Calculated properties

| formula | symmetry | functional | mean atomic volume [Å^3/atom] |
|---|---|---|---|
| HfTiNbTe6 | Cm | rVV10 | 29.7 |
| Ba2 Mg1 Sr1 | #99 | MACE-MPA-0 (machine-learned potential) | 49.7 |
| Hf1 Sc1 Ti5 Zr1 | #38 | GGA-PBEsol | 18.7 |
| Cl5 Cr1 F1 La1 | #107 | r²SCAN+rVV10 | 30.0 |
| Cu8 Nb1 V3 | #12 | PET-OMat-S (machine-learned potential) | 12.7 |
| Pd2Cu7AlSn2 | Imm2 | GGA-PBEsol | 13.7 |
| Ba2 Si1 Te4 | #11 | GAM | 40.9 |
| Co6 Fe2 Sc3 Zr5 | #5 | MACE-MPA-0 (machine-learned potential) | 15.8 |